Within r2SCAN+rVV10, the HfPdAgIn(110) surface (F-43m, No. 216) (7.0 Å thin film) is found to have a surface energy per unit area of 1.7 J/m². Within r²SCAN, a neutral Pt vacancy (V_Pt) (site 4 of 4) in Pt4NiCuAl9 (P1, No. 1) (45-atom cell, chemical potentials of the pure elements) is found to have an E_form of 3.8 eV. Within r2SCAN+D3(BJ), the CuBiO2(010) surface (C2/m, No. 12) (5.4 Å thin film) is found to have a valence band maximum below the vacuum level of 4.5 eV. Within HSE12, the (11-20) surface of TlCdCrCl6 (P312) (6.5 Å film) is found to have a net magnetization of 0.3 μB per atom. Cl replacing O (Cl_O) (site 3 of 3) in GeS2O8 (C2/m, No. 12) (on 1 of 24 sublattice sites) was studied in DD-r2SCANH, where its computed HOMO-LUMO gap equals 4.175 eV, its total spin moment per cell equals 1 μ_B and its maximum local spin moment equals 0.440 μ_B. The (11-20) surface of Nb4B2SnAs (P-6m2) (6.6 Å film) was studied in HSE06, where its computed energy gap equals 0.0 eV. Pd replacing Au (Pd_Au) in CoAuSn6 (R-3, No. 148) (on 1 of 4 sublattice sites) was studied in LDA, where its D(E) averaged from about 0.4 eV below to about 0.4 eV above EF equals 0.569 states/eV per atom. F replacing N (F_N) in rock-salt YN (doped with 3.7% fluorine) was studied in LDA, where its computed HOMO-LUMO gap equals 0.000 eV. Within HSE06, Al replacing Ga (Al_Ga) in Y4GaTeSe2 (P2/m, No. 10) (on 1 of 4 sublattice sites) is found to have a substitution energy E_sub of 0.9 eV. A neutral Ta vacancy (site 5 of 7) in Ta13Mo3 (Amm2) (32-atom cell) was studied in r2SCAN+SOC, where its D(E) averaged from about 0.4 eV below to about 0.4 eV above EF equals 1.068 states/eV per atom. Cl replacing O (Cl_O) (next to 2 In and 1 Ir) in IrInO4 (P21/c, No. 14) (on 1 of 16 sublattice sites) was studied in r²SCAN, where its substitution energy E_sub equals 1.9 eV. the Ti3Ir2NiIn2Al(010) surface (Amm2, No. 38) (6.3 Å thin film) was studied in r2SCAN-L (remark: doubtful: it includes the strain energy of another functional's geometry), where its surface energy per unit area equals 1.7 J/m². the InGa3P3As(11-20) surface (R3m, No. 160) (9.9 Å thin film) was studied in r²SCAN, where its surface energy per unit area equals 0.7 J/m². In2GaP2Sb (Cm, No. 8) was studied in HSE12s, where its computed energy gap equals 0.7 eV. the Y5CuGa4(101) surface (P4/mmm, No. 123) (6.8 Å thin film) was studied in r²SCAN, where its surface energy per unit area equals 1.3 J/m². A two-dimensional (2D) nanosheet of 1T-CoSe2 (2L) was studied in r2SCAN+rVV10, where its mean NN distance equals 2.347 Å, its vertical height h between the lowest and highest atoms equals 7.889 Å and its average spacing between adjacent layers equals 5.248 Å.